First-principles data

Sr2DyRuO6 [P21/c]; r2SCAN; electrons per atom (filled shells, Dy 5d) 1.4; band centre from the valence band top (filled shells, Dy 5d) -3.06 eV; electrons per atom (filled shells, Ru 4d) 5.5; band centre from the valence band top (filled shells, Ru 4d) -4.17 eV; electrons per atom (filled shells, O 2p) 5.0; band centre from the valence band top (filled shells, O 2p) -2.50 eV
Cs3Ca(AsO4)2 [C2/m]; r2SCAN; calculated least direct gap 0.77 eV